Simulation summary

At the r2SCAN meta-GGA level, paired Be-on-Cd and Cd-on-Be antisites in BeCdSn2P4 (I-4) (charge: 0) shows an energy to exchange two nearby atoms of 0.15 eV.